Compound	Space group	Theory	D(EF) [per eV per atom]
Cu2AgAu4	Pbam, No. 55	r2SCAN	0.30
YAu3	Fm-3m	r2SCAN	0.45